Simulation summary

θ-CuAl<sub>2</sub>(001)/WC-type TaN(0001) coincidence interface with Al and Ta terminations respectively, W on an Al site, solute coverage 1 atom per 1.08 nm², 3:15 coincidence cell, 15° rotation, TaN strained 0.1% and -3.7% by DFT-r2SCAN (remark: not checked against measurements; an idealized interface, with no sites tried inside the TaN; a lower, rearranged form isn't counted; the host has moments that may be an artifact; the conductor would break within itself first; the fracture surfaces are metastable) → surface segregation energy from a substitutional site in bulk CuAl<sub>2</sub> to the TaN fracture surface (negative if favorable) 0.78 eV
*CH<sub>3</sub>C(CH)OH → *CH<sub>3</sub>C(CH)O + *H on NiAl(100) (Al-terminated) by optB88-vdW//rev-vdW-DF2 (remark: the same calculation in rev-vdW-DF2 missed its lab check) → activation energy from the adsorbed reactant 0.23 eV
α-cristobalite SiO<sub>2</sub>(101) with 2.4 –OSiMe3 and 2.4 OH per square nanometre, reaction O-H* + ZnEt2 → O-ZnEt* + C2H6 (first ligand exchange), 1.63 nm² supercell by rev-vdW-DF2//r2SCAN+rVV10 (remark: not checked against measurements) → adsorption energy prior to reaction (negative values indicate binding) -0.61 eV, E<sub>rxn</sub> (non-interacting reactants to non-interacting products) -1.27 eV, reaction energy from isolated reactants to adsorbed products (before desorption) -1.48 eV, gaseous product desorption energy 0.21 eV
hydroxylated monoclinic HfO2(-111), with 2.3 terminal OH and 2.3 bridging OH per nm², after adding 3.1 HF per nm², one impact of a neutral 25 eV Ar atom, incidence along the surface normal, lateral distance 0.31 Å to the Hf atom 2.1 Å below the top and 1.68 Å to the O atom 1.6 Å below the top, slab temperature 0 K, at peak projectile force by r2SCAN molecular dynamics (remark: one trajectory, not a mean) → net force on the projectile 73.4 eV/Å, instantaneous distance of the projectile from the nearest hafnium atom 1.58 Å, signed depth of the projectile from the uppermost host atom (positive downward) 0.57 Å, E<sub>k</sub>(projectile) 1.23 eV
hexafluoroacetylacetone (enol) adsorbed on hydroxylated rutile SnO2(110), with 4.7 terminal OH and 4.7 bridging OH per nm², molecular adsorption, coverage 0.78 nm⁻² by r2SCAN+rVV10 (remark: not checked against measurements; depends on the slab's thickness) → E<sub>slab</sub>+ads − E<sub>slab</sub> − E<sub>ads</sub>,free -0.86 eV
amorphous Ga-Zn oxide (Ga:Zn = 5:1), Ga atom (bonded to 4 O; 3.25 Å from the defect) at interstitial H (charge -1; as a hydroxyl; nearest metals Ga at 2.5 Å, Zn at 2.6 Å, Ga at 2.7 Å, Zn at 2.8 Å and Ga at 3.0 Å) by DFT-r2SCAN (remark: such values missed their lab check; a learned potential made the glass; metals trap two of the electrons) → ⁷¹Ga quadrupole coupling constant (C_Q) 12.7 MHz, EFG asymmetry parameter η 0.61
PH<sub>3</sub> on H-terminated GaN(0001) with 0.75 ML H relative to the top-layer Ga atoms, molecular adsorption, coverage 0.95 nm⁻² by r2SCAN+rVV10 (remark: not checked against measurements; the slab has an unscreened polarization field) → E<sub>slab</sub>+ads − E<sub>slab</sub> − E<sub>ads</sub>,free -1.34 eV
Zn<sub>2</sub>SnO<sub>4</sub> (P<sub>4122</sub>), with 25% of Sn replaced by Ti (3.1 × 10^21 cm^-3), non-SOC calculation, ordered array of neutral impurities, host at its undoped r2SCAN lattice constants by HSE06 on r2SCAN geometries (remark: not checked against measurements; other states lie between the host-like edges) → calculated gap between occupied and unoccupied bands of the doped supercell at the sampled k-points 3.484 eV
decomposition of N(CH<sub>3</sub>)<sub>2</sub>* to CH<sub>3</sub>NCH<sub>2</sub>* + H* over silicon-terminated NbSi<sub>2</sub>(10-12) with preadsorbed carbon (5.9 atoms/nm²), surface cell area 1.53 nm² by r2SCAN+rVV10//rev-vdW-DF2 (remark: the same calculation in rev-vdW-DF2 missed its lab check on clean surfaces' barriers; the layer has a lower arrangement that the search missed; the surface itself rearranges; counts from the reactant's rearranged layer; the top may be too high, as its layer is in a higher form than the reactant's; the search may have missed a lower arrangement of the layer; the layer is metastable; a lower path, on which other bonds change too, may exist; the barrier may be too low, as DFT didn't follow the whole path) → ΔE<sub>TS</sub> relative to the clean surface (gas-phase reference for both) 0.77 eV
In_2 on clean Si(100)-p(2×2) with buckled dimers, most stable cluster geometry obtained, surface reaction not included by HSE06+D3(BJ)//r2SCAN+rVV10 (remark: the same calculation in r2SCAN+rVV10 missed its lab check) → binding energy per atom relative to isolated adatoms (positive = bound) 0.39 eV, dissociation energy for loss of one atom as an isolated adatom 0.78 eV, average binding energy per atom of the supported cluster, free-atom reference (positive = bound) 3.08 eV
Zr/Ir(111) (single adatom) by RPBE (remark: the same calculation in r2SCAN+rVV10 missed its lab check on barriers) → hopping diffusion barrier E<sub>hop</sub> along the lowest-barrier direction 0.379 eV
layered hexagonal phase of GaN containing lithium at 8.33% and phosphorus at 8.33% of the cation sites, constrained to stay flat, relaxed lattice parameters and positions (zero stress), one Ga<sub>40</sub>Li<sub>4</sub>P<sub>4</sub>N<sub>48</sub> SQS, no configurational averaging by DFT-PBEsol (remark: not checked against measurements) → lattice parameter a 3.297 Å, cell parameter c 4.607 Å
the gas-phase protolysis HfI4 + HN(CH3)2 → Hf(N(CH3)2)I3 + HI by PW6B95-D3(BJ)//ωB97X-D3(BJ) (remark: the same calculation in ωB97M-V missed its lab check on transition metals' reaction enthalpies) → 298 K reaction enthalpy 46.6 kJ/mol
gas-phase protolysis MoO2(acac)2 + HCl → MoO2(acac)Cl + Hacac, Hacac: acetylacetone (enol), acac: acetylacetonate by ωB97X-D3(BJ) → length of the reacting Mo–O bond in the first reactant 2.00 Å, Mo–O Mayer bond order in the first reactant (reacting bond) 0.95, Hirshfeld charge of Mo in the first reactant 0.93 e, R_H–Cl (reacting bond in reactant 2) 1.28 Å, BO_Mayer(H–Cl) of the reacting bond in reactant 2 0.99
V_O with added F near the a-SiO<sub>2</sub>/a-InGaZnO<sub>4</sub> interface, 0.1 Å into the a-SiO<sub>2</sub> from interface 2 by DFT-HSE06 (remark: one site in one model; not checked against measurements) → F binding energy relative to interstitial F 3.8 Å into a-SiO<sub>2</sub>, positive if bound, E<sub>F</sub> at the CBM of a-InGaZnO<sub>4</sub> 2.82 eV
gaseous WF5(OtBu), name: (tert-butoxo)pentafluorotungsten by G0W0@ωB97X-D3(BJ)//ωB97X-D3(BJ) (remark: not checked against measurements) → ionization energy of occupied level 1, counted from the highest, degenerate levels grouped 12.2 eV, ionization energy of occupied level 2, counted from the highest, degenerate levels grouped 13.8 eV, ionization energy of occupied level 3, counted from the highest, degenerate levels grouped 14.1 eV, ionization energy of occupied level 4, counted from the highest, degenerate levels grouped 14.3 eV, ionization energy of occupied level 5, counted from the highest, degenerate levels grouped 14.4 eV, ionization energy of occupied level 6, counted from the highest, degenerate levels grouped 14.4 eV